First-principles data

Calculations on paraelectric potassium dihydrogen phosphate with DFT (r2SCAN) yield a net spin moment of 0.00 μ_B/atom.
Calculations on ordered Rb0.5Li0.5Cl [Cmcm] with DFT (r2SCAN) yield a density ρ of 2.53 g/cc, an energy relative to competing phases of -9 meV/atom and a cohesive energy per atom of 3.39 eV per atom.
Calculations on Ba3AsAt3 [P2_1/m] with DFT (r2SCAN) yield a heat of formation of -1.72 eV per atom.
Calculations on cesium thorate [P6_3/mcm] with r2SCAN+rVV10 yield a heat of formation of -2.78 eV per atom.
With r2SCAN0, we obtain for cubic perovskite RbSrCl3 a calculated band-gap energy of 7.07 eV.
With DFT (r2SCAN), we obtain for scheelite-type barium tungstate [I4_1/a] a shear modulus G of 26 GPa and a tensile modulus of 69 GPa.
With DFT-PBE, we obtain for CsFeRuAs2 [P4/nmm] a density ρ of 6.01 g/cc, an energy relative to competing phases of 4 meV/atom, a cohesive energy per atom of 4.00 eV per atom and a DOS at E_F of 0.72 per eV per atom.
With DFT (r2SCAN), we obtain for RbBaLaWO6 [R3] an atomic volume of 15.9 A^3/atom.
With r2SCANh, we obtain for LiCuBeS2 [Fdd2] a net spin moment of 0.00 μ_B/atom.
With r2SCAN+rVV10, we obtain for MnAlSb2O6 [P-1] a largest atom-resolved magnetic moment of 3.20 μ_B, a magnetization of 0.00 T and an energy of the lowest non-ferromagnetic order relative to the ferromagnetic state of -26.4 meV per magnetic atom.
Calculations on lithium manganate(V) [Pmn2_1] with r2SCAN+U yield an atomic volume of 10.3 A^3/atom.
With DFT (r2SCAN), we obtain for ThCo2Zn2 [I4/mmm] a density ρ of 9.58 g/cc, an energy relative to competing phases of 83 meV/atom, a cohesive energy per atom of 3.80 eV per atom and a DOS at E_F of 0.57 per eV per atom.
Calculations on sodium manganese trichloride [P6_322] with a study of an altermagnet's splitting in HSE06 (with r2SCAN+U's k-mesh correction) (remark: from a coarse k-mesh) yield a HSE06-calculated average altermagnetic (AM) splitting of opposite-spin bands of 0.036 eV.
With hybrid DFT (HSE06), we obtain for RaTe2 [I4/mcm] a calculated band-gap energy of 1.24 eV.
With DFT (r2SCAN), we obtain for Cu3CoGe4O12 [Im-3] a density ρ of 6.56 g/cc, an energy relative to competing phases of 154 meV/atom and a cohesive energy per atom of 4.61 eV per atom.
With DFT (r2SCAN), we obtain for Cu2Be [Pnma] (non-spin-polarized) a shear modulus G of 69 GPa and a tensile modulus of 181 GPa.